Compound & Space group & System & Functional & Remark & Result \\
\hline
Ti2VIr & P42/mmc, tetragonal & 193Ir Mössbauer spectroscopy & r2SCAN meta-GGA & - & quadrupole splitting ΔE_Q of Ir -0.70 mm/s; V_zz at the Ir nucleus -4.24 ×10²¹ V/m²; η of the EFG at Ir 0.65 \\
bilayer Al2Si2O5(OH)4 (space group 1) & - & - & r2SCAN+rVV10 & - & interfacial work of separation 0.332 J/m²; k_s 33.9 GPa/nm \\
anatase TiO2 & I41/amd & interstitial Fe & r2SCAN with HSE06 band edges & further charges may be stable & (+2/+3) charge transition level below the CBM 0.98 eV; (+1/+2) charge transition level below the CBM 0.46 eV \\
AcFeTeO6 & P-31c & - & r2SCAN+SOC & - & Fe orbital moment for magnetization along [104] 0.014 μB; m_orb(Fe) for M ∥ [1 0 −0.06] 0.014 μB \\
SrNi2Pt3 & P6/mmm, hexagonal & - & r2SCAN+SOC & - & MAE/V -2.90 MJ/m³; E_MCA -0.92 meV per magnetic atom \\
CsCa2Cr2H11 & I4/mmm, tetragonal & - & r2SCAN meta-GGA & - & Néel temperature T_N 17 K; T_MFA 146 K; Curie-Weiss temperature θ_CW -173 K; bandwidth of the spin-wave dispersion 20 meV; minimum magnon velocity v_min 2.2 km s⁻¹ \\
ScAu & P21/m, monoclinic & 197Au Mössbauer spectroscopy & r2SCAN meta-GGA & - & quadrupole splitting ΔE_Q of Au 2.60 mm/s; V_zz at the Au nucleus 24.5 ×10²¹ V/m²; η of the EFG at Au 0.02 \\
AuAsSe & Cm, monoclinic & 197Au Mössbauer spectroscopy & r2SCAN+rVV10 & - & quadrupole splitting ΔE_Q of Au 3.37 mm/s; V_zz at the Au nucleus 31.7 ×10²¹ V/m²; η of the EFG at Au 0.08 \\
GdLuCu2O2S2 & P4mm & - & r2SCAN+SOC & - & m_orb(Gd) for M ∥ c 0.017 μB; orbital magnetic moment of gadolinium with spins along the a axis 0.016 μB \\
K3Os2P3 & P21/m, monoclinic & - & r2SCAN meta-GGA & - & V_zz at the Os nucleus -22.1 ×10²¹ V/m²; η of the EFG at Os 0.45; magnitude of the Os quadrupole coupling constant 460 MHz; highest Os NQR frequency 238 MHz \\
alpha-quartz silicon(IV) oxide & - & aluminum–aluminum complex (AlSi–AlSi) & HSE06 hybrid DFT & - & net spin magnetic moment m_s at defect charge 0 0 μB \\
KTl2NdBr6 & R3 & - & r2SCAN+rVV10 & 4f levels left out & theoretical SOC-corrected band gap 3.85 eV; theoretical direct band gap with SOC 3.96 eV \\